cuprite Cu2O, substitutional Na impurity at the Cu site adjacent to an interstitial H atom, charge +1, C1 symmetry, local vibrational mode: the 4th highest of 6, mostly of atoms other than the defect's H, in a phonon gap by DFT (r2SCAN) (remark: its lab check passed, but had no case like this; the structure may be metastable in r2SCAN) → harmonic vibrational wavenumber 456 cm^-1, wavenumber ν̃ in the harmonic approximation for ²H on the defect's H site 442 cm^-1, harmonic LVM frequency with one ¹⁶O located 0.98 Å from the defect H replaced by ¹⁸O 438 cm^-1
(101)-oriented alpha-cristobalite SiO2 with 4.9 Q3 Si-OH surface sites per nm², band of the O-H stretch of OH bonded to Zr (the 3rd highest in wavenumber of 3 such; one mode per cell) at the reacting site before the step Zr-O-H* + HfCl4 → Zr-O-HfCl3* + HCl (earlier: ZrCl4 binds at O-H and loses Cl as HCl, then H2O replaces the grafted group's Cl with OH, releasing HCl (three times)), 1.6 nm² supercell by DFT (PBEsol) (remark: not checked against measurements) → IR intensity per cell with the field normal to the surface 20 km/mol
fluorinated m-HfO2(-111) with 18.3 F/nm², ligand transfer F* + SiHCl(CH3)2 → H* + SiFCl(CH3)2, which hands H to a top Hf atom (originally bonded to 5 F and 3 O), surface unit cell of 1.31 nm² by r²SCAN+rVV10 (remark: this method missed its lab check on barriers; the product has a lower form; the starting site has a lower form; the surface is metastable, as it has a lower form) → overall barrier including desorption (largest rise from any state to a later one) 1.44 eV
amorphous Si2N2O with 1.7 NH2, 3.4 OH and 3.4 NH per nm², C atom (in CO; bonded to O, and to N and Si of the surface) of reacted CO (turned into CH2NO (with NH2 from the slab, on Si)), coverage 0.85 per nm² by HSE06 ΔSCF on r²SCAN+rVV10 geometries (remark: its lab check passed, but had no case like this; one small patch, and a learned potential made the glass; the surface is metastable, as it has a lower form; other products may be lower; less sure, as electrons probably drifted into a level that the hole pulls down) → C 1s core ionization energy (relative to the vacuum level of the surface with no adsorbate, calibrated using one experimental peak) 292.54 eV
the gas-phase ligand exchange MoO2F2 + SiCl4 → MoO2ClF + SiCl3F by r²SCAN-D4//ωB97X-D3(BJ) (remark: not checked against measurements) → enthalpy of reaction at 298 K -51.9 kJ mol⁻¹
Si–N bond cleavage in the silicon nitride cluster model SiH(OH)2-NHSiH3 by F⁻ with NH4⁺ in aqueous solution, reactants plus 3 explicit H2O, preformed etchant complex conc. 1 M, associative mechanism by r²SCAN-D4/SMD//B3LYP-D4 (remark: this method missed its lab check; ωB97M-V's Si-N barriers are far below those from measured etch rates) → Δ‡G at 25 °C (greatest increase from the reactants or any preceding local minimum) 42.2 kJ mol⁻¹, log10(k_Eyring/s⁻¹) per bond at 25 °C with 1 mol/L pre-associated etchant 5.4
[CuI(H2O)4]⁺ + I⁻ ⇌ [CuI2(H2O)3] + H2O in water by ωB97M-V/SMD//B3LYP-D4 with 12 explicit outer waters (remark: this method missed its lab check; the method's mean absolute error on like measurements is 2.5 log units) → log₁₀ K_bind (25 °C) -1.6, standard reaction free energy ΔG° at 25 °C 9.3 kJ mol⁻¹
amorphous In2O3, In atom (bonded to 5 O; to 6 O without the defect; 2.45 Å from the defect) at an O vacancy holding two H (charge +2; as one H on metal and a hydroxyl; the missing O was bonded to 3 In; nearest metals In at 2.2 Å, In at 2.3 Å, In at 2.4 Å, In at 3.2 Å and In at 3.2 Å) by LAK on r²SCAN geometries (remark: such values missed their lab check, which had only other elements; a learned potential made the glass) → ¹¹⁵In nuclear quadrupole coupling constant (C_Q) 234 MHz